At the ωB97M-V//ωB97X-D3(BJ) level, the gas-phase dissociation iPr-amd⁻ → CH3CHNC(CH3)NCH(CH3)2 + CH3⁻ (parent molecule: the neutral radical of the N,N'-diisopropylacetamidinato ligand) (remark: not checked against measurements) shows a ΔE_diss(0 K) of 2.91 eV.

At the ωB97M-V//ωB97X-D3(BJ) level, the gas-phase dissociation RuEt(CO)2⁻ → RuEt(CO)⁻ + CO (remark: not checked against measurements; unsure, as CCSD(T) disagrees; a ground state's spin is unsure) shows a ΔE_diss(0 K) of 2.55 eV.

At the ωB97M-V//ωB97X-D3(BJ) level, the gas-phase dissociation Zn(OSiH3)⁺ → Zn + SiH3O⁺ (rearranged) (remark: not checked against measurements; the ion is at best metastable) shows a ΔE_diss(0 K) of -0.60 eV.

At the ωB97M-V//ωB97X-D3(BJ) level, the gas-phase dissociation GaMe2(CF3)⁻ → GaMe2⁻ + CF3 (remark: not checked against measurements) shows a ΔE_diss(0 K) of 2.95 eV.

According to ωB97M-V//ωB97X-D3(BJ), gas-phase fragmentation of the POCl⁻ anion to PCl⁻ and atomic oxygen (remark: not checked against measurements) has a ΔE_diss(0 K) of 6.73 eV.

At the ωB97M-V//ωB97X-D3(BJ) level, the gas-phase dissociation MoCp(CO)⁺ → MoCp + CO⁺ (remark: not checked against measurements) shows a ΔE_diss(0 K) of 9.90 eV.

At the ωB97M-V//ωB97X-D3(BJ) level, the HCHO + H⁺ dissociation channel of the isolated, rearranged OCH3⁺ ion (parent molecule: methoxy radical) (remark: not checked against measurements) shows a ΔE_diss(0 K) of 7.22 eV.

According to ωB97M-V//ωB97X-D3(BJ), the gas-phase dissociation RuCpCl(CO)2⁻ → RuCp(CO)2⁻ + Cl (remark: not checked against measurements) has a ΔE_diss(0 K) of 2.73 eV.

At the ωB97M-V//ωB97X-D3(BJ) level, the gas-phase dissociation ZrCp(NH2)⁻ → Zr(NH2) + Cp⁻ (remark: not checked against measurements; a ground state's spin is unsure) shows a ΔE_diss(0 K) of 3.05 eV.

According to ωB97M-V//ωB97X-D3(BJ), gas-phase CO elimination from Rh(CO)4⁻ yielding Rh(CO)3⁻ (remark: not checked against measurements) has a ΔE_diss(0 K) of 1.23 eV.

According to ωB97M-V//ωB97X-D3(BJ), the reaction Hf(SiH3)Cl3⁺(g) → Hf(SiH3)Cl2⁺(g) + Cl(g) (remark: not checked against measurements) has a ΔE_diss(0 K) of 3.70 eV.

At the ωB97M-V//ωB97X-D3(BJ) level, the gas-phase dissociation InBr3(SMe2)⁻ → InBr2(SMe2)⁻ + Br (remark: not checked against measurements) shows a ΔE_diss(0 K) of 2.13 eV.

At the ωB97M-V//ωB97X-D3(BJ) level, the gas-phase dissociation Mo(iPrCp)H⁻ → MoH⁻ + iPrCp (remark: not checked against measurements; a ground state's spin is unsure) shows a ΔE_diss(0 K) of 3.41 eV.

At the ωB97M-V//ωB97X-D3(BJ) level, loss of H⁻ from gaseous ZrHCl2⁻ to give ZrCl2 (remark: not checked against measurements; a ground state's spin is unsure) shows a ΔE_diss(0 K) of 3.66 eV.

According to ωB97M-V//ωB97X-D3(BJ), the reaction HNO⁺(g) → NO⁺(g) + H(g) (remark: not checked against measurements) has a ΔE_diss(0 K) of 1.22 eV.

At the ωB97M-V//ωB97X-D3(BJ) level, the reaction SiF2ClI⁺(g) → SiFClI⁺(g) + F(g) (remark: not checked against measurements) shows a ΔE_diss(0 K) of 4.32 eV.